First-principles data

rev-vdW-DF2//r2SCAN+rVV10 gives the reaction [C7H5O2]* + MoCl5 → Cl* + [C7H5O2]MoCl4* at a full inhibitor layer of benzoic acid (bound by PhCOOH → C7H5O2* + ½ H2; 5.6 per nm²) on clean TiN(100) surface (1.78 nm² periodic slab model) (remark: not checked against measurements; from a constrained structure, not a true saddle; its electronic state is in doubt; the adsorbed precursor is ionized, so this holds only at about one per cell) an activation barrier relative to the adsorbed state of 9.68 eV.